DFT results

When cubic NNb (space group No. 225) (under uniaxial compression along [100], all other stress components relaxed) is calculated with r²SCAN (remark: in r2SCAN the structure is unstable, or nearly so, even before it's strained), the true compressive stress at 27% compression is 408.0 GPa and the true compressive stress at 28% compression is 421.3 GPa.

When WC (space group P-6m2) (WC-type structure, in compression along [2-1-10], other stresses relaxed) is calculated with GGA-PBEsol (remark: the structure may change to another form before the highest stress; past the first instability in r2SCAN), the true compressive stress at 21.5% compression is 214.4 GPa, the true compressive stress at 22% compression is 214.3 GPa, the true compressive stress at 24% compression is 223.2 GPa, the true compressive stress at 26% compression is 251.2 GPa, the true compressive stress at 28% compression is 286.8 GPa and the true compressive stress at 30% compression is 332.1 GPa.

We ran GGA-PBEsol on RuSi (space group Pm-3m) (in compression along [110], other stresses relaxed) (remark: past the first instability in r2SCAN) and found that its true compressive stress at 10% compression is 37.0 GPa, its true compressive stress at 12% compression is 41.2 GPa, its true compressive stress at 12.9% compression is 41.3 GPa, its true compressive stress at 14% compression is 41.0 GPa and its true compressive stress at 16% compression is 36.7 GPa.